Formula & Symmetry & Case & Method & Remark & Result \\
\hline
CaAlGa$_{3}$O$_{7}$ & P1 & +2% uniaxial strain along [010] & DFT (r2SCAN) & - & computed band gap 3.64 eV \\
TaNbVN$_{3}$ & P3 & - & DFT (r2SCAN) & - & density of states within about 0.4 eV of the Fermi energy 0.262 states/eV per atom \\
ZrSn$_{5}$N$_{8}$ & R-3m & - & DFT (PBEsol) & - & lowest Γ-point phonon frequency excluding acoustic modes (imaginary reported as negative) 80.98 cm^-1 \\
PtNi$_{4}$ & I4/m & -4.5% uniaxial strain along [110] & DFT (r2SCAN) & - & density of states within about 0.2 eV of the Fermi energy 1.125 states/eV per atom; spin polarization near E$_{F}$ -73.29 %; highest spin magnetic moment among all atomic sites 0.836 Bohr magnetons; E$_{strained}$ − E$_{unstrained}$ 16.77 meV atom⁻¹; stress along the uniaxial loading direction (positive for tension) -9.936 GPa \\
SiGeO$_{4}$ & Cm & - & DFT (LDA) & doubtful: it includes the strain energy of another functional's geometry & mixing enthalpy with respect to I-4 SiO$_{2}$ and I-4 GeO$_{2}$ 13.29 meV atom⁻¹ \\
V$_{2}$WMo$_{2}$ & R-3m & - & DFT (PBEsol) & - & mean atomic volume 14.4 Å³ per atom \\
Fe$_{2}$CuAl$_{3}$ & P4/mmm & +0.75% uniaxial strain along [110] & DFT (PBEsol) & without LO-TO splitting & highest-frequency Γ mode without LO–TO splitting 381 cm^-1 \\
Pt5Ni & P4/mmm & - & DFT (PBEsol) & - & density of states within about 0.2 eV of the Fermi energy 1.702 states/eV per atom; spin polarization near E$_{F}$ -7.42 %; highest spin magnetic moment among all atomic sites 0.581 Bohr magnetons \\
PtTe$_{3}$ & P4/mmm & - & hybrid DFT (HSE06) & - & computed band gap 0.00 eV \\
BeZn3Te4 & P-43m & +3% biaxial strain in the (001) plane & BLYP+D3(BJ)-ATM & - & lowest Γ-point phonon frequency excluding acoustic modes (imaginary reported as negative) 53.19 cm^-1; direction-averaged optical dielectric constant 8.500; directionally averaged long-wavelength refractive index 2.915 \\
CuAuZnGeSe$_{4}$ & I-4 & - & DFT (PBEsol) & - & lowest Γ-point phonon frequency excluding acoustic modes (imaginary reported as negative) 23.76 cm^-1 \\
BaSrIr4Ge4 & Cmmm & - & DFT (PBEsol) & without LO-TO splitting & highest-frequency Γ mode without LO–TO splitting 247 cm^-1 \\
Ti$_{2}$Rh$_{2}$Co$_{3}$Ni & Fmmm & -1.2% uniaxial strain along [001] & DFT (r2SCAN) & - & mean atomic volume 12.1 Å³ per atom \\
CaAuNiGe$_{2}$ & I-4m2 & - & DFT (r2SCAN) & - & heat of formation -0.44 eV atom⁻¹ \\
LiScI$_{4}$ & P2/m & - & rVV10 & - & lowest Γ-point phonon frequency excluding acoustic modes (imaginary reported as negative) 49.02 cm^-1 \\
NbVC & P4/nmm & - & DFT (r2SCAN) & doubtful & c-axis resistivity due to electron-phonon scattering at 300 K 17.92 μΩ-cm \\